Computed values

* adsorbate-free Cu(111), surface Cu atom (bonded to 9 Cu, and to 2 C of the adsorbate; 0.2 Å above the adsorbate-free surface's top heavy atom) beside the adsorbed product of the step C5H5* → C5H4* + H* (earlier: Cp is adsorbed alone), adsorption density 1.14 nm⁻²: r2SCAN on r2SCAN+rVV10 geometries (remark: the product may have lower forms) ground-state Bader charge of Cu 0.14 e, final-state Bader charge of Cu, including the core-hole charge 0.64 e